Calculated properties

Calculations on Cu vacancy in stannite Cu2ZnGeS4 in I-42m (in the growth that favours it most) with r²SCAN with HSE06 band edges yield a formation energy with Fermi level in mid gap of 0.15 eV.
Calculations on a Ba substitutional on K in K2Sn(NH2)6 in R-3, rhombohedral (at the chemical potentials of the host's decomposition phases) with r²SCAN with HSE06 band edges (remark: further charges may be stable) yield a formation energy with Fermi level in mid gap of -0.37 eV.
Calculations on a Sm substitutional on Ag in chalcopyrite AgAlS2 (in the growth environment that most promotes this defect) with r²SCAN with HSE06 band edges yield a formation energy with Fermi level in mid gap of 2.21 eV.
Calculations on interstitial Ca in CaGe4O9 in C2 (in the growth that favours it most) with r²SCAN with HSE06 band edges (remark: further charges may be stable) yield a formation energy with Fermi level in mid gap of -1.34 eV.